[r²SCAN] BaBi2O6 in Fddd: harmonic average of the effective mass of holes over crystal directions = 1.991 m0